formula	case	theory	remark	mean length of the Si-O bonds to the surface [Å]	mean Bader charge of a molecule's largest adsorbed fragment [e]	change in the cell's dipole moment from the uninhibited surface (positive if its positive end points outward) [e Å]
methylated amorphous SiO2 (a model of SiOCH), with 2.8 Si-CH3 and 1.4 OH per nm²	full inhibitor layer of trimethoxy(propyl)silane (bound by Si(nPr)(OMe)3 + H* → SiC5H13O2* + CH4O), 1.45 nm² cell, 0.7 molecules per nm²	r2SCAN+rVV10	another form might fill its gaps; one patch of a glass that a learned potential made; the slab may have a lower form; this layer may not form	1.63	0.86	0.14